Simulation summary

Within PBE0-D3(BJ)//ωB97X-D3(BJ), Ir(acac) + SiH<sub>2</sub>Cl<sub>2</sub> → Ir(SiH<sub>2</sub>Cl)(acac)Cl (oxidative addition, gas phase) (acac: acetylacetonate) (remark: the same calculation in ωB97M-V missed its lab check on transition metals' reaction enthalpies) is found to have a reaction enthalpy at 298 K of -249.6 kJ/mol.
Within r2SCAN-D4//PBE0-D3(BJ), the gas-phase reaction AlCl3 + H2O → AlCl2(OH) + HCl (remark: not checked against measurements) is found to have a reaction enthalpy at 298 K of 14.9 kJ/mol.
Within PBE0-D3(BJ)//ωB97X-D3(BJ), the exchange reaction AlF<sub>3</sub>(g) + TiCl<sub>4</sub>(g) → AlClF<sub>2</sub>(g) + TiCl<sub>3</sub>F(g) (remark: not checked against measurements) is found to have a reaction enthalpy at 298 K of -1.6 kJ/mol.
Within ωB97M(2)//PBE0-D3(BJ), the gas-phase reaction SbH2(NHtBu) → SbH2(NH2) + Me2C=CH2 (remark: not checked against measurements) is found to have a reaction enthalpy at 298 K of 69.1 kJ/mol.
Within PW6B95-D3(BJ)//ωB97X-D3(BJ), the gas-phase proton-transfer reaction AlH(CH<sub>3</sub>)<sub>2</sub> + CH<sub>3</sub>OH → AlH(CH<sub>3</sub>O)(CH<sub>3</sub>) + CH<sub>4</sub> is found to have a reaction enthalpy at 298 K of -147.4 kJ/mol.
Within PBE0-D3(BJ), the gas-phase reaction cyclo[CH(SiH3)CHCHCHCH] → cyclo[C(SiH2)CHCHCHCH] + H2 (remark: not checked against measurements) is found to have a reaction enthalpy at 298 K of 190.5 kJ/mol and a reaction entropy at 298 K and 1 bar of 118 J/(mol K).
the gas-phase reaction Al(CH3O)I2 → AlHI2 + HCHO was studied in optB88-vdW//PBE0-D3(BJ) (remark: not checked against measurements), where its reaction enthalpy at 298 K equals 204.1 kJ/mol.
Within ωB97M-V//PBE0-D3(BJ), the gas-phase reaction WOCl4 + H2O → WOCl3(OH) + HCl (remark: not checked against measurements) is found to have a reaction enthalpy at 298 K of -2.7 kJ/mol, a Gibbs energy of reaction at 298 K and 1 bar of -6 kJ/mol, a Gibbs energy of reaction at 500 K and 1 bar of -7 kJ/mol and a Gibbs energy of reaction at 700 K and 1 bar of -9 kJ/mol.